DFT results

CH3C(CH2)CH3 adsorbed on the Hf/N termination of HfN(100) by rev-vdW-DF2 → change in zero-point vibrational energy (ZPVE) upon adsorption -0.07 eV, q_Bader(ads) -1.12 e, Δφ on adsorption at 1.03 nm² per adsorbate 0.60 eV, highest unscaled harmonic adsorbate frequency ω_max 2934 1/cm
Al(CH3CH(CH2)CH3)I2 adsorbed on Al/Cu-terminated η2-CuAl(001) (axes b < c < a) by rev-vdW-DF2 → change in zero-point vibrational energy (ZPVE) upon adsorption -0.01 eV, q_Bader(ads) -0.35 e, Δφ on adsorption at 1.23 nm² per adsorbate 0.14 eV, highest unscaled harmonic adsorbate frequency ω_max 2997 1/cm
SiH3Br adsorbed on Mo/Si-terminated tetragonal MoSi2(110) by rev-vdW-DF2 → change in zero-point vibrational energy (ZPVE) upon adsorption -0.01 eV, q_Bader(ads) -0.51 e, Δφ on adsorption at 1.25 nm² per adsorbate 0.26 eV, highest unscaled harmonic adsorbate frequency ω_max 2127 1/cm
Al(N(CH3)2)2(acac)(ads) on RuAl(110) (Al/Ru termination), acac: acetylacetonate by rev-vdW-DF2 → change in zero-point vibrational energy (ZPVE) upon adsorption 0.01 eV, q_Bader(ads) -0.70 e, Δφ on adsorption at 1.77 nm² per adsorbate -0.85 eV, highest unscaled harmonic adsorbate frequency ω_max 3099 1/cm